Compound, Symmetry, System, Method, Remark, Formation enthalpy [eV per atom]
AgCu7, P-6m2, -, PBEsol, -, 0.3
V4Pd4AgAu3, C2, -, PBEsol, doubtful, -0.2
NbAs2, C2/m, started as C2/m, LDA, doubtful: it includes the strain energy of another functional's geometry, -0.6
Ba2AuS2Br, R-3m, -, vdW-DF, doubtful: it includes the strain energy of another functional's geometry, -1.9
Cr4N, Pm-3m, -, RPA@PBEsol, doubtful: it includes the strain energy of another functional's geometry, -0.1
La2MnIr4As3, P-4m2, -, r2SCAN, not the ground state; doubtful, -0.8
ordered MgGe0.5Sn1.5O3, Cm, -, MACE-MPA-0 (machine-learned potential), doubtful: it relaxed to a cell whose proportions differ from the given one's by over 8%, -1.7
TlGaSeTe, P-6m2, -, LAK, doubtful: it includes the strain energy of another functional's geometry, -0.3